Compound, System, Functional, Remark, (+2/+1) charge transition level above the VBM of amorphous Si3N4 [eV]
O vacancy near the interface of a SiO2 layer on top of Si3N4, "interface 2, depth 5.2 Å into a-SiO2, 2 silicon neighbors", r2SCAN, one site in one model; a metastable level in HSE06; not converged with the cell's size; the same calculation in HSE06 missed its lab check, 0.47